Computed values

Crystal & Space group & Method & Site magnetic moment (max.) [μB] & J$_{s}$ [T] & E(lowest non-FM order) − E(FM) [meV per magnetic atom] \\
\hline
TcAc$_{2}$NiO$_{6}$ & P2$_{1}$/c & r2SCAN+U & 1.70 & 0.00 & -1 \\